Calculated properties

Task: estimate the HSE06 result for interstitial O near the interface of amorphous HfO2 on amorphous In2O3 (0.0 Å into the amorphous HfO2 from interface 1, bonded to 1 Hf + 2 O at charge +2, bonded to 2 Hf + 1 In at charge -2) (remark: one site in one model; not converged with the cell's size; this method missed its lab check).
Answer: +2/+1 trap level above the valence band edge of amorphous In2O3 0.94 eV, EC − Et (+2/+1, a-In2O3) 1.10 eV, +2/+1 trap level above the valence band edge of amorphous HfO2 1.24 eV and EC − Et (+2/+1, a-HfO2) 4.32 eV